DFT results

Compound, Space group, Method, Remark, Energy of formation [eV per atom]
Au2 Ga1 Hg1 Zn1, P3m1, RPA@r2SCAN, doubtful: it includes the strain energy of another functional's geometry, -0.06
Al1 Ca1 Zn3, I4mm, r2SCAN, -, -0.25